Calculated properties

| Crystal | Symmetry | Case | Theory | Mean transverse strain [%] |
|---|---|---|---|---|
| NaInO$_2$ | R$\bar{3}$m, rhombohedral | +1% [0001] uniaxial strain | GGA-PBEsol | -0.145 |
| ordered Mg$_{0.5}$Zn$_{0.5}$O | P$\bar{6}$m2, hexagonal | +2% [1$\bar{1}$00] uniaxial strain | GGA-PBEsol | -0.789 |